DFT results

TiPdTe₄ [Cm, monoclinic] by rev-vdW-DF2 → DOS near EF (about ±0.2 eV) 0.454 states/eV per atom